Calculated properties

When B on Ge's site next to interstitial F in zinc-blende SiGe (F-43m) (an ordered alloy, charge -1, spin 1/2, about Cs symmetry, nucleus: Ge with 1 F at 2.24 Å and 3 Si at 2.35 to 2.36 Å, with the most spin) is calculated with r²SCAN on HSE06 geometries (remark: this charge is never the stable one; probably depends on the cell's size), the net spin on the atom (in its Voronoi cell) is 0.295 electrons.
When the etch step (*N)2(*NH)GaBr → the surface without it + GaBr(g) (GaBr leaving; once the site has reacted with 1 HBr) on adsorbate-free GaN(10-10) (0.99 nm² cell) is calculated with RPBE//r²SCAN+rVV10 (remark: not checked against measurements; a higher saddle may lie on the way; a spin crossing wasn't calculated; it's only for a move to another site; the saddle covers only part of the step; the saddle may be that of another motion), the activation barrier is 2.84 eV, the reverse barrier (from the adsorbed products) is 0.16 eV and the overall barrier (largest rise from any state to a later one, desorption included) is 4.88 eV.
We ran r²SCAN on a silicon monovacancy near the interface of Si3N4 with the (001) face of silicon (1.2 Å into the Si from interface 1) (remark: one site in one model; includes a wider rearrangement of the stack; the carrier is trapped on other atoms nearby; its rebonding leaves an atom further out short of a bond; the same calculation in HSE06 missed its lab check) and found that its transition level above valence band of Si (0/-1) is 0.32 eV.
We ran r²SCAN+rVV10 on the reaction HF(g) → HF(surface, split or whole) on (0001) face of 4H-SiC with one H on each top Si atom, after adsorbing 4.1 HF units per nm² (0.98 nm² cell) (remark: this method missed its lab check on metals; a rebuilt layer, which a real surface needn't reach; on the hexagonally stacked one of this polytype's two terraces) and found that its mean reaction energy (from 3.1 per nm² up to this coverage) is -1.27 eV.
We ran PBE0-D3(BJ)/SMD//B3LYP-D4 on the wet-etch step in which aqueous H2PO4⁻ breaks the W-O bond of the WO3 cluster model WO2(OH)-OWO2OH (3 further explicit waters, etchant at 1 mol/L, a path on which the metal first binds the new group) (remark: this method missed its lab check; the metal has fewer neighbors than in many solids, so may react far more easily than its film; the metal may hold too few waters; ωB97M-V's barriers on metals are below measured ones; forms with a further bridge, which can be much lower, were left out) and found that its Gibbs energy barrier at 25 °C (largest rise from the reactants or any minimum reached first) is 52.4 kJ/mol and its log10 of the Eyring rate per bond in s⁻¹ (25 °C, 1 mol/L of etchant) is 3.6.
When the reaction Co(EtCp)* → Co(cyclo[C(CHCH3)CHCHCHCH])* + H* on Co(0001) is calculated with harmonic transition-state theory on RPBE//rev-vdW-DF2 (remark: an adsorbate's ring lies on the surface, and has nearly left its metal; the barrier may be too low, as DFT didn't follow the whole path), the log10 of the backward rate constant in s⁻¹ (300 °C, per site at unit coverages) is 7.4.
When an ordered monolayer of the phosphonic acid C11H26NO3P (R-PO(OH)2 → RPO3H* + ½ H2, R = 11-aminoundecyl) on bare W(110) surface (4.04 molecules per nm², 2 per cell) is calculated with r²SCAN+rVV10 on rev-vdW-DF2 geometries (remark: not checked against measurements), the reaction energy per molecule (from the uncoated surface and the gas, negative if favourable) is -3.84 eV and the work function of the uncoated surface is 5.02 eV.
We ran r²SCAN on an O atom (bonded to 1 In and 3 Zn; 2.95 Å from the defect) at interstitial H (charge -1; as H on metal; nearest metals Zn at 1.7 Å, Zn at 1.8 Å, Zn at 2.9 Å, Zn at 2.9 Å and In at 3.1 Å) in amorphous In-Ga-Zn oxide (In:Ga:Zn = 5:1:6) (remark: such values missed their lab check; a learned potential made the glass; usually not the lowest form at this charge) and found that its quadrupole coupling C_Q of ¹⁷O is 1.27 MHz and its field-gradient asymmetry η is 0.84.
When interstitial Cu at the (11-21) twin boundary in TaN with the WC structure (one solute atom per 0.66 nm²) is calculated with r²SCAN (remark: not checked against measurements; the host has moments that may be an artifact), the Rice-Wang change in the work of separation per solute atom (negative if embrittling) (solute at its most stable site on either fracture surface) is -3.99 eV, the change in the work of separation per area (solute at its most stable site on either fracture surface) is -0.97 J/m² and the free-surface segregation energy from an interstitial site in bulk TaN (negative if bound) (solute at its most stable site on either fracture surface) is -7.62 eV.
When MoI4* + H* → MoI3* + HI* on Mo/Si-terminated tetragonal MoSi2(110) is calculated with optB88-vdW//rev-vdW-DF2 (remark: this method puts whole depositions too far uphill), the reaction energy (each species adsorbed separately) is 1.49 eV.
We ran r²SCAN on r²SCAN+rVV10 geometries on 2H-WS2 (P63/mmc) with Ru on 4.17% of the W sites (7.7×10²⁰ cm⁻³) (bulk layered crystal, periodic array of neutral dopants, at the undoped r2SCAN+rVV10 lattice, site symmetry mm2, no spin-orbit coupling) (remark: not checked against measurements; another form is close in energy, and other methods may prefer it) and found that its shift on doping of the lowest level into which the conduction band edge splits is -0.355 eV, its spectral weight of the lowest level into which the conduction band edge splits is 11 %, its shift on doping of the second-lowest level into which the conduction band edge splits is -0.199 eV, its spectral weight of the second-lowest level into which the conduction band edge splits is 11 %, its shift on doping of the third-lowest level into which the conduction band edge splits is -0.019 eV and its spectral weight of the third-lowest level into which the conduction band edge splits is 37 %.
We ran r²SCAN on a freestanding (100) thin film (t = 0.69 nm) of niobium arsenide NbAs (I41md, no. 109) (4 atomic layers, 300 K, current along [010], by projection on atomic spheres) (remark: magnetic here, unlike the bulk, perhaps spuriously; functionals differ widely on its moments; another spin state competes) and found that its share of the ballistic conductance (layer 1 from the top, Nb/As) is 29.2 % and its share of the ballistic conductance (layer 2 from the top, Nb/As) is 20.8 %.
When a surface In atom (bonded to 4 O, and to F of the adsorbate; 1.0 Å below the adsorbate-free surface's top heavy atom) beside reacted F2 (split into 2 × F (on In)) on In2O3(111) (bixbyite, clean surface) (coverage 0.56 per nm²) is calculated with r²SCAN ΔSCF on r²SCAN+rVV10 geometries (remark: its lab check passed, but had no case like this; other products may be lower), the core-level In 3d5/2 binding-energy shift (relative to the substrate's own line) is 0.86 eV, the initial-state part of the In 3d5/2 shift (relative to the substrate's own line) is 0.70 eV and the final-state (screening) part of the In 3d5/2 shift (relative to the substrate's own line) is 0.16 eV.
We ran HSE06 on the (Li_Ga–Fe_Ga) defect complex in monoclinic Ga2O3 (charge -2, spin 5/2, on the Ga site with 6 O at a mean 2.00 Å and the Ga site with 6 O at a mean 2.00 Å, about C1 symmetry, nucleus: Ga with 4 O at 1.79 to 1.88 Å, 3.23 Å from the atom with the most spin) (remark: the isotropic part lacks core polarization) and found that its isotropic ⁶⁹Ga hyperfine coupling a is 14.1 MHz and its axial ⁶⁹Ga hyperfine coupling b (A∥ = a + 2b) is 1.21 MHz.
When a Ge dangling bond (backed by three O) near the interface of GeO2 on Ge(111) (5.9 Å into the amorphous GeO2 from interface 2) is calculated with HISS (remark: one site in one model; the same calculation in HSE06 missed its lab check), the transition level above valence band of Ge (0/-1) is 0.80 eV.
We ran HSE06 on an O vacancy with added H near the interface of Al-doped HfO2/SiO2 on Si(001) (0.5 Å into the amorphous SiO2 from interface 2, the first interface of SiO2 with HfO2) (remark: one site in one model; this method missed its lab check) and found that its isotropic Si-29 hyperfine coupling of the atom with the most spin (charge state 0) is -1212.8 MHz.
We ran r²SCAN on an O atom (bonded to 1 In and 2 Ga; 2.50 Å from the defect) at interstitial H (charge -1; as H on metal; nearest metals Ga at 1.6 Å, Ga at 2.2 Å, Ga at 2.6 Å, In at 2.8 Å and Ga at 3.1 Å) in amorphous oxide of In and Ga in the atomic ratio 1:2 (remark: such values missed their lab check; a learned potential made the glass; usually not the lowest form at this charge) and found that its quadrupole coupling C_Q of ¹⁷O is 6.33 MHz and its field-gradient asymmetry η is 0.24.
When a Ga atom (bonded to 4 O; 3.72 Å from the defect) at interstitial H (charge +1; as a hydroxyl; nearest metals Ga at 2.4 Å, Zn at 2.4 Å, Ga at 2.7 Å, Ga at 2.7 Å and Zn at 2.9 Å) in amorphous oxide of Ga and Zn in the atomic ratio 1:1 is calculated with LAK on r²SCAN geometries (remark: such values missed their lab check; a learned potential made the glass; includes a lasting rearrangement of the glass), the quadrupole coupling C_Q of ⁷¹Ga is -12.1 MHz.
We ran r²SCAN on HSE06 geometries on Co_La in hexagonal La2O3 (P-3m1, no. 164) (charge -2, spin 1, about C1 symmetry, nucleus: La with 7 O at 2.36 to 2.80 Å, 4.02 Å from the atom with the most spin, mean of 2 alike) (remark: hardly checked against measurements for such a metal; the isotropic part lacks core polarization) and found that its isotropic ¹³⁹La hyperfine coupling a is 5.16 MHz and its axial ¹³⁹La hyperfine coupling b (A∥ = a + 2b) is 0.60 MHz.
We ran r²SCAN on the (P_Si–Hf_Si) defect complex in β-Si3N4 (charge +1) (remark: such values missed their lab check) and found that its initial-state Si 2p binding-energy shift from the perfect crystal (mean over 2 atoms 3.2 Å from the defect's centre) is 0.79 eV, its initial-state N 1s binding-energy shift from the perfect crystal (one atom 3.3 Å from the defect's centre) is 1.16 eV, its initial-state Si 2p binding-energy shift from the perfect crystal (one atom 3.4 Å from the defect's centre) is 0.23 eV and its initial-state Si 2p binding-energy shift from the perfect crystal (mean over 2 atoms 4.2 Å from the defect's centre) is 0.60 eV.
When vacancy-mediated migration of Os in titanium nitride TiN (Fm-3m, no. 225) (on N's site, paired with a vacancy of N) is calculated with optB86b-vdW on r²SCAN geometries (remark: the same calculation in r2SCAN missed its lab check), the activation energy of diffusion at a fixed vacancy concentration is 2.41 eV.
When a Zn atom (bonded to 3 O at 1.92 to 2.22 Å and 1 Ga at 2.45 Å; 1.6 Å from the defect's centre; 0.7 Å into the amorphous InGaZnO4 from the interface) at an O vacancy (charge 0; 0.2 Å into the amorphous InGaZnO4 from the interface) in a stack of amorphous InGaZnO4 with an amorphous Al2O3 overlayer is calculated with PBEsol ΔSCF on HSE06 geometries (remark: atoms' shifts narrowly missed their lab check; one small model of the interface), the core-level Zn 2p binding-energy shift (relative to the mean line inside the amorphous InGaZnO4 without the defect) is -0.23 eV, the initial-state part of the Zn 2p shift (relative to the mean line inside the amorphous InGaZnO4 without the defect) is 0.19 eV and the final-state (screening) part of the Zn 2p shift (relative to the mean line inside the amorphous InGaZnO4 without the defect) is -0.42 eV.
We ran harmonic transition-state theory on rev-vdW-DF2 on CH3CH2OH* → CH3CH2O* + H* on Ir(111) precovered with 2.9 PF3/nm² (1.03 nm² cell) (remark: this method missed its lab check on clean surfaces' barriers) and found that its log10 of the forward rate constant in s⁻¹ (200 °C) is 7.1, its log10 of the forward rate constant in s⁻¹ (300 °C) is 8.0, its log10 of the forward rate constant in s⁻¹ (400 °C) is 8.7 and its log10 of the backward rate constant in s⁻¹ (300 °C, per site at unit coverages) is 9.3.
We ran rev-vdW-DF2 on r²SCAN+rVV10 geometries on one Kr atom in amorphous La2Si2O7 (at one cell's bottleneck, centred 1.98 Å from the nearest atom of the undisturbed glass, closest contact Kr to O 2.78 Å) (remark: not checked against measurements; a learned potential made the glass; bonds of the glass change; the gas only turns or shifts at the saddle; a lower path may be missing) and found that its barrier to permeation (highest point of the easiest path through the glass, relative to the free gas) is 3.31 eV.
When the (V_Ga–B_Ga) defect complex in gallium arsenide GaAs (charge 0, spin 3/2, about Cs symmetry) is calculated with HSE06 (remark: the ground state is unsure), the net spin on all the As atoms is 2.61 electrons, the net spin on all the B atoms is 0.01 electrons and the net spin on all the Ga atoms is 0.37 electrons.
When NH2 adsorbed on hydroxylated monoclinic ZrO2(001), with 7.5 bridging OH per nm² (coverage 0.93 per nm², intact) is calculated with r²SCAN+rVV10, the deformation energy of the surface is 0.29 eV, the deformation energy of the adsorbate is 0.03 eV, the interaction energy of the deformed adsorbate and surface is -1.33 eV, the nonlocal dispersion term of the adsorption energy is -0.16 eV, the zero-point energy change on adsorption is 0.14 eV and the highest harmonic wavenumber of the adsorbate is 3537 cm-1.
When an O atom (in C3H8AlO2; bonded to H and Al) of the adsorbed product of the step O-AlMe(OiPr)* + H2O → O-Al(OH)(OiPr)* + CH4 (earlier: AlMe2(OiPr) monomer binds at O-H and loses Me as CH4) on hydroxylated monoclinic HfO2(-111) surface (2.3 terminal OH/nm², 2.3 bridging OH/nm²) (coverage 0.76 per nm²) is calculated with HSE06 ΔSCF on r²SCAN+rVV10 geometries (remark: its lab check passed, but had no case like this; the product may have lower forms), the core-level O 1s binding energy (from the vacuum level of the adsorbate-free surface, calibrated to one measured line) is 536.93 eV and the core-level O 1s binding-energy shift (relative to the substrate's own line) is 1.74 eV.
We ran r²SCAN+rVV10 on the reaction H2O(g) → O(surface) + H2(g) on O adsorbed on clean Ag(111), coverage 20.8 nm⁻² (0.86 nm² cell) (remark: this method missed its lab check; a rebuilt layer, which a real surface needn't reach; the slab may be too thin) and found that its mean reaction energy (from zero up to this coverage) is 2.00 eV.
We ran ωB97X-D3(BJ) on Ru(cymene)(tmm) + CH3 → Ru(cyclo[C(CH(CH2)(CH3))CHCHC(CH3)CHCH])(tmm) + CH4 (gas-phase abstraction) (cymene: p-cymene, tmm: trimethylenemethane) and found that its C-H distance (reacting bond in the first reactant) is 1.10 Å, its C-H Mayer bond order (reacting bond in the first reactant) is 0.97, its Hirshfeld charge on the Ru in the first reactant is 0.34 e and its Hirshfeld charge on the C at the reaction site in the first reactant is -0.12 e.
When an O atom (bonded to C and Si, and to Cu of the surface) of intact adsorbed SiPh(OMe)3 on bare Cu(111) (coverage 0.67 per nm²) is calculated with RPBE ΔSCF on r²SCAN+rVV10 geometries (remark: not checked against measurements), the core-level O 1s binding-energy shift (relative to O bonded to C and Si in gaseous SiPh(OMe)3, after adding the adsorbate-free surface's work function) is -0.35 eV.
We ran transition-state theory on RPBE//r²SCAN+rVV10 on the reaction Sb(CH3)3(g) → Sb(CH3)2* + CH3* (dissociative adsorption; Sb(CH3)2 goes to the As atom and CH3 to the Al atom) at two bonded surface atoms (bare Al and bare As) on AlAs(110) (clean surface) (1.36 nm² cell) (remark: r2SCAN+rVV10 missed its lab check on barriers; a higher saddle may lie on the way) and found that its log10 of the rate of crossing the barrier in s⁻¹ (from the gas at 1 Torr, per free site, 400 °C) is -8.0, its log10 of the rate of crossing the barrier in s⁻¹ (from the gas at 1 Torr, per free site, 550 °C) is -6.3, its log10 of the rate of crossing the barrier in s⁻¹ (from the gas at 1 Torr, per free site, 700 °C) is -5.1, its log10 of the rate constant of crossing the barrier in s⁻¹ (from the adsorbed state, 400 °C) is 2.2, its log10 of the rate constant of crossing the barrier in s⁻¹ (from the adsorbed state, 550 °C) is 4.2 and its log10 of the rate constant of crossing the barrier in s⁻¹ (from the adsorbed state, 700 °C) is 5.6.
When Sr on Zn's site in ZnInGaO4 (R3m) (ordered model, neutral, 1e20 defects/cm³) is calculated with PBEsol (partly with r²SCAN force constants) + T-matrix and Boltzmann transport (remark: the same calculation in r2SCAN missed its lab check; the real, disordered material conducts heat much less well), the mean phonon-defect scattering rate from the force-constant change alone (0.5 THz) is 0.18 ns⁻¹, the mean phonon-defect scattering rate from the force-constant change alone (1 THz) is 3.8 ns⁻¹, the mean phonon-defect scattering rate from the force-constant change alone (1.5 THz) is 44 ns⁻¹, the mean phonon-defect scattering rate from the force-constant change alone (2 THz) is 110 ns⁻¹, the mean phonon-defect scattering rate from the force-constant change alone (3 THz) is 71 ns⁻¹ and the mean phonon-defect scattering rate from the force-constant change alone (4 THz) is 35 ns⁻¹.